DFT results

Q: What does DFT-r2SCAN give for KPaOS2 (P4/mmm)?
A: The magnitude of the S quadrupole coupling constant is 4.22 MHz and the S NQR frequency ν_NQR (highest line) is 2.14 MHz.

Q: What does DFT-r2SCAN give for B2Ca3O6 (R-3c)?
A: The magnitude of the B quadrupole coupling constant is 2.67 MHz, the B NQR frequency ν_NQR (highest line) is 1.34 MHz, the O-site V_zz is -4.93 ×10²¹ V/m², the η_Q(O) is 0.95, the magnitude of the O quadrupole coupling constant is 3.05 MHz and the O NQR frequency ν_NQR (highest line) is 0.814 MHz.

Task: estimate the r2SCAN+U result for F5MnSr (C2/c).
Answer: magnitude of the Mn quadrupole coupling constant 45.6 MHz and Mn NQR frequency ν_NQR (highest line) 12.6 MHz

Q: What does DFT-r2SCAN give for AlHf3 (P63/mmc)?
A: The magnitude of the Al quadrupole coupling constant is 0.254 MHz and the Al NQR frequency ν_NQR (highest line) is 0.076 MHz.

Task: estimate the DFT-r2SCAN result for BBaPt4 (Pnma).
Answer: magnitude of the B quadrupole coupling constant 0.593 MHz and B NQR frequency ν_NQR (highest line) 0.313 MHz

Task: estimate the DFT-r2SCAN result for AsBiLaPd2 (P4/nmm).
Answer: magnitude of the Bi quadrupole coupling constant 93.0 MHz, Bi NQR frequency ν_NQR (highest line) 15.5 MHz, As-site V_zz -8.71 ×10²¹ V/m², η_Q(As) 0.00, magnitude of the As quadrupole coupling constant 65.5 MHz and As NQR frequency ν_NQR (highest line) 32.8 MHz

Task: estimate the r2SCAN+rVV10 result for Br2PdS2Se4 (P-1).
Answer: magnitude of the Br quadrupole coupling constant 283 MHz and Br NQR frequency ν_NQR (highest line) 141 MHz

Q: What does DFT-r2SCAN give for Ta10Ge6B (P-31m)?
A: The magnitude of the B quadrupole coupling constant is 0.235 MHz and the B NQR frequency ν_NQR (highest line) is 0.118 MHz.

Task: estimate the DFT-r2SCAN result for Al3AuIrNiZr3 (P-6).
Answer: magnitude of the Ni quadrupole coupling constant 10.1 MHz, Ni NQR frequency ν_NQR (highest line) 5.05 MHz, Al-site V_zz -0.74 ×10²¹ V/m², η_Q(Al) 0.50, magnitude of the Al quadrupole coupling constant 2.63 MHz and Al NQR frequency ν_NQR (highest line) 0.753 MHz

Q: What does DFT-r2SCAN give for AuMg2Sr (Cmcm)?
A: The magnitude of the Mg quadrupole coupling constant is 4.95 MHz and the Mg NQR frequency ν_NQR (highest line) is 1.35 MHz.

Q: What does DFT-r2SCAN give for Bi2Mg6Ni (P-62m)?
A: The magnitude of the Bi quadrupole coupling constant is 409 MHz and the Bi NQR frequency ν_NQR (highest line) is 68.1 MHz.

Task: estimate the DFT-r2SCAN result for AgCuPdPt (R3m).
Answer: magnitude of the Cu quadrupole coupling constant 13.2 MHz, Cu NQR frequency ν_NQR (highest line) 6.60 MHz, Ag-site V_zz -3.80 ×10²¹ V/m² and η_Q(Ag) 0.00

Task: estimate the r2SCAN+rVV10 result for AgS3SeSn2 (R-3m).
Answer: magnitude of the S quadrupole coupling constant 5.89 MHz and S NQR frequency ν_NQR (highest line) 3.37 MHz

Task: estimate the DFT-r2SCAN result for Al2Pt9Sc (P4/mmm).
Answer: magnitude of the Al quadrupole coupling constant 0.262 MHz and Al NQR frequency ν_NQR (highest line) 0.079 MHz

Task: estimate the DFT-r2SCAN result for LaSr2Zn9 (R-3m).
Answer: magnitude of the La quadrupole coupling constant 38.9 MHz and La NQR frequency ν_NQR (highest line) 8.33 MHz

Q: What does DFT-r2SCAN give for ordered Pt3Ga0.5Al0.5 (P4/mmm)?
A: The magnitude of the Al quadrupole coupling constant is 0.497 MHz and the Al NQR frequency ν_NQR (highest line) is 0.149 MHz.

Q: What does DFT-r2SCAN give for AsRuTe (P21/c)?
A: The magnitude of the As quadrupole coupling constant is 149 MHz, the As NQR frequency ν_NQR (highest line) is 81.8 MHz, the Te-site V_zz is 14.7 ×10²¹ V/m² and the η_Q(Te) is 0.32.

Q: What does DFT-r2SCAN give for Hf3N8TaTi4 (R-3m)?
A: The magnitude of the Ta quadrupole coupling constant is 51.7 MHz and the Ta NQR frequency ν_NQR (highest line) is 11.1 MHz.

Task: estimate the r2SCAN+U result for Ca2CoNb2O8 (C2/c).
Answer: magnitude of the Co quadrupole coupling constant 86.1 MHz, Co NQR frequency ν_NQR (highest line) 18.4 MHz, Nb-site V_zz 3.54 ×10²¹ V/m², η_Q(Nb) 0.35, magnitude of the Nb quadrupole coupling constant 27.4 MHz and Nb NQR frequency ν_NQR (highest line) 4.51 MHz

Task: estimate the DFT-r2SCAN result for InPZn (R-3m).
Answer: magnitude of the In quadrupole coupling constant 45.0 MHz, In NQR frequency ν_NQR (highest line) 7.50 MHz, P-site V_zz 1.83 ×10²¹ V/m² and η_Q(P) 0.00

Task: estimate the DFT-r2SCAN result for F6HgLaNa (P3).
Answer: magnitude of the La quadrupole coupling constant 13.9 MHz and La NQR frequency ν_NQR (highest line) 2.98 MHz

Q: What does r2SCAN+rVV10 give for BaBiCa (I4/mmm)?
A: The magnitude of the Ca quadrupole coupling constant is 0.731 MHz, the Ca NQR frequency ν_NQR (highest line) is 0.156 MHz, the Bi-site V_zz is 0.34 ×10²¹ V/m², the η_Q(Bi) is 0.00, the magnitude of the Bi quadrupole coupling constant is 3.45 MHz and the Bi NQR frequency ν_NQR (highest line) is 0.576 MHz.

Q: What does r2SCAN+rVV10 give for Ba3Sr2As3 (P63/mcm)?
A: The magnitude of the Sr quadrupole coupling constant is 5.96 MHz, the Sr NQR frequency ν_NQR (highest line) is 0.994 MHz, the As-site V_zz is -7.33 ×10²¹ V/m², the η_Q(As) is 0.37, the magnitude of the As quadrupole coupling constant is 55.2 MHz and the As NQR frequency ν_NQR (highest line) is 28.2 MHz.

Task: estimate the DFT-r2SCAN result for B2CaLaPd8 (P6/mmm).
Answer: magnitude of the La quadrupole coupling constant 82.9 MHz, La NQR frequency ν_NQR (highest line) 17.8 MHz, B-site V_zz -0.62 ×10²¹ V/m², η_Q(B) 0.00, magnitude of the B quadrupole coupling constant 0.607 MHz and B NQR frequency ν_NQR (highest line) 0.303 MHz

Q: What does DFT-r2SCAN give for Ni4Si6Sr (I-42m)?
A: The magnitude of the Ni quadrupole coupling constant is 6.45 MHz and the Ni NQR frequency ν_NQR (highest line) is 3.68 MHz.

Task: estimate the r2SCAN+rVV10 result for BrCl2CsSn (I4/mcm).
Answer: magnitude of the Cl quadrupole coupling constant 19.0 MHz and Cl NQR frequency ν_NQR (highest line) 9.49 MHz

Q: What does DFT-r2SCAN give for Cu2Mg6Sr (P4/mmm)?
A: The magnitude of the Cu quadrupole coupling constant is 9.48 MHz and the Cu NQR frequency ν_NQR (highest line) is 4.74 MHz.

Task: estimate the DFT-r2SCAN result for Bi2Pd3Sb (Cmcm).
Answer: magnitude of the Sb quadrupole coupling constant 42.5 MHz and Sb NQR frequency ν_NQR (highest line) 12.6 MHz

Task: estimate the r2SCAN+U result for ClCs2I5U (I4mm).
Answer: magnitude of the Cl quadrupole coupling constant 4.52 MHz and Cl NQR frequency ν_NQR (highest line) 2.29 MHz

Q: What does r2SCAN+rVV10 give for K3GdAs2S8 (C2/c)?
A: The magnitude of the As quadrupole coupling constant is 30.8 MHz and the As NQR frequency ν_NQR (highest line) is 15.4 MHz.

Q: What does r2SCAN+rVV10 give for Bi2CrNa3Se6 (C2/m)?
A: The magnitude of the Cr quadrupole coupling constant is 1.91 MHz and the Cr NQR frequency ν_NQR (highest line) is 0.979 MHz.

Task: estimate the r2SCAN+rVV10 result for Bi3Sb3Sr10 (P-62m).
Answer: magnitude of the Sb quadrupole coupling constant 69.3 MHz and Sb NQR frequency ν_NQR (highest line) 18.9 MHz